DFT results

At the PBEsol level, In2AlGaS4 (C2) shows a heat of formation of -0.6 eV atom⁻¹.
At the MACE-MPA-0 (machine-learned potential) level, Ti6In2O (P4/mmm) shows a heat of formation of -0.7 eV atom⁻¹.
At the HSE06 level, Ti3AuN2 (P6_3/mmc) (remark: doubtful: it includes the strain energy of another functional's geometry) shows a heat of formation of -1.4 eV atom⁻¹.
At the BLYP level, TiPdNiSn (F-43m) (remark: doubtful: it includes the strain energy of another functional's geometry) shows a heat of formation of -0.3 eV atom⁻¹.
According to PET-OMAD-S (machine-learned potential), ZnHg3Se2Te2 (Cmm2) has a heat of formation of -0.2 eV atom⁻¹.
At the PET-OMat-S (machine-learned potential) level, Ga7P4Sb3 (R3m) shows a heat of formation of -0.2 eV atom⁻¹.
According to PET-OMAD-S (machine-learned potential), Na2Mg2PAs (P4mm) has a heat of formation of -0.6 eV atom⁻¹.
At the RPA@r2SCAN level, Ti3VGa2N2 (P3m1) shows a heat of formation of -1.1 eV atom⁻¹.
At the r2SCAN level, ordered Hf0.5Ti0.5W2 (F-43m) shows a heat of formation of -0.1 eV atom⁻¹.
According to SevenNet-l3i5+D3(BJ) (machine-learned potential), InSeF (C2/m) has a heat of formation of -1.4 eV atom⁻¹.
According to r2SCAN, GeNb3C3Sn (R3m) has a heat of formation of 0.3 eV atom⁻¹.
At the LDA level, PbHg2S3 (Cc) (remark: doubtful: it includes the strain energy of another functional's geometry) shows a heat of formation of -0.4 eV atom⁻¹.
At the r2SCAN level, ScAgO (P4/nmm) shows a heat of formation of -2.1 eV atom⁻¹.
According to r2SCAN, Na2YScSeS3 (Pm) has a heat of formation of -2.1 eV atom⁻¹.
According to BLYP, YCuAl5 (P4/mmm) has a heat of formation of -0.3 eV atom⁻¹.
At the r2SCAN+rVV10 level, MgCdZnTe3 (R3m) shows a heat of formation of -0.7 eV atom⁻¹.